{"formula": "As3Ga5InP3", "sg": "Pmm2", "case": "neutral antisite P on the Ga sublattice (next to 3 As and 1 P), 24-atom cell, chemical potentials of the pure elements", "xc": "DFT-HSE06", "remark": "doubtful: it includes the strain energy of another functional's geometry", "defect formation energy [eV]": 3.1}
{"formula": "BaGeO5Zr", "sg": "C2/c", "case": "neutral vacancy on the Ba sublattice, 32-atom cell, chemical potentials of the pure elements", "xc": "DFT-PBEsol", "defect formation energy [eV]": 9.7}
{"formula": "ordered CdS0.125Se0.125Te0.75", "sg": "R3m", "case": "neutral antisite S on the Te sublattice (site 4 of 6), 48-atom cell, chemical potentials of the pure elements", "xc": "DFT-HSE06", "defect formation energy [eV]": -0.2}
{"formula": "Co2Fe2MnNi7", "sg": "P-4m2", "case": "neutral interstitial C atom, 48-atom cell, chemical potentials of the pure elements", "xc": "DFT-PBEsol", "defect formation energy [eV]": 0.3}
{"formula": "Au4Ga3La2Si", "sg": "P-4m2", "case": "neutral interstitial N atom, 30-atom cell, chemical potentials of the pure elements", "xc": "DFT-PBEsol", "defect formation energy [eV]": -0.1}
{"formula": "galena (PbS)", "sg": "Fm-3m", "case": "neutral Pb interstitial, 32-atom cell, Pb-rich", "xc": "DFT-r2SCAN", "defect formation energy [eV]": 3.5}
{"formula": "IrMoRuW", "sg": "Pmmm", "case": "neutral antisite Ru on the Mo sublattice, 32-atom cell, chemical potentials of the pure elements", "xc": "DFT-PBEsol", "defect formation energy [eV]": 0.1}
{"formula": "ordered InP0.5As0.375Sb0.125", "sg": "Cm", "case": "neutral vacancy on the In sublattice (site 6 of 8), 32-atom cell, chemical potentials of the pure elements", "xc": "PET-OMAD-S (machine-learned potential)", "defect formation energy [eV]": 3.3}
{"formula": "CuSi4Ti4", "sg": "C2/m", "case": "neutral vacancy on the Si sublattice (9-fold site), 27-atom cell, chemical potentials of the pure elements", "xc": "DFT-HSE06", "remark": "doubtful: it includes the strain energy of another functional's geometry", "defect formation energy [eV]": 3.2}
{"formula": "ordered Sn0.5Ge0.5Te", "sg": "Cm", "case": "neutral antisite Sn on the Ge sublattice (site 3 of 4), 48-atom cell, chemical potentials of the pure elements", "xc": "r2SCAN+SOC", "remark": "doubtful: it includes the strain energy of another functional's geometry", "defect formation energy [eV]": -0.4}
{"formula": "Pb4S5Sn", "sg": "C2/m", "case": "neutral S self-interstitial, 30-atom cell, chemical potentials of the pure elements", "xc": "rVV10", "defect formation energy [eV]": 1.3}
{"formula": "sodium strontium orthoborate", "sg": "P21/c", "case": "neutral vacancy on the Sr sublattice, 48-atom cell, chemical potentials of the pure elements", "xc": "DFT-r2SCAN", "defect formation energy [eV]": 9.0}